Simulation summary

According to DFT-PBEsol, Sn_2 on ML 1T-SnS2 (most stable configuration found, no reaction with the surface) (remark: the same calculation in r2SCAN+rVV10 missed its lab check) has a binding energy per atom against isolated adatoms (positive if bound) of -0.08 eV and an energy to detach one atom as an isolated adatom of -0.17 eV.
At the rev-vdW-DF2 level, a 4-atom Re cluster on α-cristobalite SiO2(101) at 4.9 F nm⁻² (most stable configuration found, no reaction with the surface) (remark: the same calculation in r2SCAN+rVV10 missed its lab check; rests on an intact structure that is metastable against reacting with the surface) shows a binding energy per atom against isolated adatoms (positive if bound) of 3.42 eV, an energy to detach one atom as an isolated adatom of 5.57 eV, an energy per atom relative to the bulk metal of 4.51 eV and a binding energy per atom against free atoms (positive if bound) of 3.58 eV.